| Formula | Symmetry | System | Functional | Remark | Result |
|---|---|---|---|---|---|
| monoclinic ZrO2 | - | V_O–Mg_Zr pair, O site (3 × Zr, 2.05–2.16 Å), q = 0 | r2SCAN | - | average partial charge from Bader analysis of 2 oxygen atoms 2.0 Å away from the defect center -1.36 e; net Bader charge of one oxygen atom located 2.1 Å from the centre of the defect -1.34 e; net Bader charge of one oxygen atom located 2.6 Å from the centre of the defect -1.38 e; net Bader charge of one oxygen atom located 2.7 Å from the centre of the defect -1.37 e; net Bader charge of one zirconium atom located 2.9 Å from the centre of the defect 2.61 e; q_Bader(O) for one atom 3.2 Å from the defect center (lower of 2 distinct values at this distance) -1.38 e |
| bare NiAl (110) substrate | - | O atom (bonded to C; O-C 1.17 Å) of intact adsorbed Co(CO)3(NO), θ = 1.08 nm⁻² | r2SCAN on r2SCAN+rVV10 geometries | - | Bader atomic charge q(O) in the electronic ground state -1.15 e; Bader charge on O in the core-hole state, including the charge of the hole -0.75 e; gain in QTAIM electron population of the adsorbate due to the core hole (exaggerates the charge transfer) 0.90 |
| tetragonal SrTiO3 | I4/mcm | F on O's site, charge +1, on the O site with 2 Ti at 1.96 Å and 4 Sr at 2.67 to 2.85 Å | r2SCAN | - | net Bader charge of one oxygen atom located 5.5 Å from the centre of the defect -1.29 e |
| α-cristobalite SiO2(101) with 4.9 single silanols per nm² | - | O atom (in a molecule with no bond to the surface; bonded to C and Si; accepting an H bond from O) of intact adsorbed (3-aminopropyl)triethoxysilane, coverage 0.61 per nm² | r2SCAN on r2SCAN+rVV10 geometries | - | Bader atomic charge q(O) in the electronic ground state -1.38 e; Bader charge on O in the core-hole state, including the charge of the hole -0.79 e; gain in QTAIM electron population of the adsorbate due to the core hole (exaggerates the charge transfer) 0.07 |
| ZrHfO4 | Pc, monoclinic | Al_Zr–Al_Zr pair, polar orthorhombic phase, alternating Hf/Zr (001) layers, charge state -2 | r2SCAN | - | average partial charge from Bader analysis of 2 oxygen atoms 2.8 Å away from the defect center -1.44 e; net Bader charge of one oxygen atom located 2.9 Å from the centre of the defect -1.42 e; net Bader charge of one oxygen atom located 3.2 Å from the centre of the defect -1.42 e; net Bader charge of one hafnium atom located 3.4 Å from the centre of the defect 2.65 e; net Bader charge of one oxygen atom located 3.5 Å from the centre of the defect -1.31 e; average partial charge from Bader analysis of 2 oxygen atoms 3.7 Å away from the defect center -1.40 e |
| hydroxylated wz-ZnO(0001) (5.6 μ-OH nm⁻²) | - | surface O atom (bonded to H and Zn, and to Hf of the adsorbate; donating an H bond to O; 0.5 Å above the adsorbate-free surface's top heavy atom) beside the adsorbed product of the step O-H* + Hf(NMe2)4 → O-Hf(NMe2)3* + HNMe2, θ = 0.92 nm⁻² | r2SCAN on r2SCAN+rVV10 geometries | the slab has an unscreened polarization field; the product may have lower forms | Bader atomic charge q(O) in the electronic ground state -1.36 e; Bader charge on O in the core-hole state, including the charge of the hole -0.85 e |
| an extra O atom in amorphous Ta50N32O18 | - | in one cell, at the most stable site, with nearby atoms Ta 1.95, Ta 2.05, Ta 2.19, Ta 2.44 Å away | r2SCAN | a learned potential made the glass | O Bader charge -1.27 e; rough estimate of the partial volume of oxygen 5.6 Å3; displacement of the most displaced host atom (Ta) 0.54 Å |
| TaN(001)/a-HfO2/TaN(001) stack | - | O atom (bonded to 5 Hf at 2.24 to 2.70 Å; 4.3 Å into the amorphous HfO2 from the electrode's outer plane) in a stack | r2SCAN | one small model of the interface | net atomic charge of O from Bader analysis of the ground state -1.42 e; number of electrons gained by the core-ionized atom in bands within ~1 eV of EF 0.00 |
| ZnGaInO4 | P2/m, monoclinic | V_Zn–Sn_In pair, Ga and Zn ordered in rows, charge -1, on the In site with 6 O at 2.17 to 2.23 Å, atom: O with 1 Sn at 2.02 Å and 2 In at 2.12 to 2.13 Å, 2.0 Å from the defect | r2SCAN | - | ground-state q_Bader(O) -1.22 e; defect-induced change in the Bader charge on oxygen 0.06 e |
| rutile TiO2 | P42/mnm | Zn on Ti's site, charge -2, atom: O with 2 Ti at 1.87 to 1.88 Å and 1 Zn at 2.07 Å, 2.1 Å from the defect | r2SCAN | - | ground-state q_Bader(O) -1.15 e; defect-induced change in the Bader charge on oxygen 0.02 e |
| β-Ga2O3 | C2/m | Au on Ga's site, charge +2, on the Ga site with 6 O at 1.94 to 2.07 Å | r2SCAN | - | average partial charge from Bader analysis of 6 oxygen atoms 2.0 Å away from the defect center -1.07 e; average partial charge from Bader analysis of 2 gallium atoms 3.1 Å away from the defect center 2.00 e; average partial charge from Bader analysis of 2 gallium atoms 3.2 Å away from the defect center 1.99 e; net Bader charge of one oxygen atom located 3.4 Å from the centre of the defect -1.29 e; average partial charge from Bader analysis of 4 gallium atoms 3.4 Å away from the defect center 1.92 e |
| hydroxylated h-La2O3(0001) with 10.0 OH nm⁻² | - | O atom (in ClMoO2; bonded to Mo, and to La of the surface; accepting an H bond from O) of the adsorbed product of the step O-H* + MoO2Cl2 → O-MoO2Cl* + HCl, θ = 0.83 nm⁻² | r2SCAN on r2SCAN+rVV10 geometries | one of several forms of this termination; the surface is metastable, as it has a lower form; the product may have lower forms; a little less sure, as it converged slowly | Bader charge on O in the core-hole state, including the charge of the hole -0.64 e; gain in QTAIM electron population of the adsorbate due to the core hole (exaggerates the charge transfer) 0.38 |
| amorphous HfO2 with 6.7 OH per nm² | - | O atom (bonded to C, and to 2 Hf of the surface) of intact adsorbed acetone, coverage 0.84 per nm² | r2SCAN on r2SCAN+rVV10 geometries | one small patch, and a learned potential made the glass; a bond of the surface opens | Bader atomic charge q(O) in the electronic ground state -1.26 e; Bader charge on O in the core-hole state, including the charge of the hole -0.74 e; gain in QTAIM electron population of the adsorbate due to the core hole (exaggerates the charge transfer) 0.32 |
| Al2O3 (amorphous, bare surface) | - | surface O atom (bonded to H and 2 Al; donating an H bond to O; 0.2 Å below the adsorbate-free surface's top heavy atom) beside reacted H2O (split into OH (on Al) and H (on O)), θ = 0.90 nm⁻² | r2SCAN on r2SCAN+rVV10 geometries | one small patch, and a learned potential made the glass; other products may be lower | Bader atomic charge q(O) in the electronic ground state -1.55 e; Bader charge on O in the core-hole state, including the charge of the hole -0.89 e |
| clean Ru(0001) | - | O atom (in CO; bonded to C) of reacted RuCpEt(CO)2 (split into C8H10ORu (on Ru) and CO (on Ru)), θ = 0.99 nm⁻² | r2SCAN on r2SCAN+rVV10 geometries | other products may be lower | Bader atomic charge q(O) in the electronic ground state -1.14 e; Bader charge on O in the core-hole state, including the charge of the hole -0.76 e; gain in QTAIM electron population of the adsorbate due to the core hole (exaggerates the charge transfer) 0.93 |
| clean Al(111) | - | O atom (bonded to Mo, and to Al of the surface; one of 2 alike) of intact adsorbed MoO2Cl2, θ = 0.91 nm⁻² | r2SCAN on r2SCAN+rVV10 geometries | partly dissociated, with a bond stretched by over 18%; at best metastable, as a reacted form is lower | Bader atomic charge q(O) in the electronic ground state -1.23 e; Bader charge on O in the core-hole state, including the charge of the hole -0.82 e; gain in QTAIM electron population of the adsorbate due to the core hole (exaggerates the charge transfer) 0.77; highest minus lowest initial-state O 1s core-level shift (CLS) among like atoms 0.32 eV |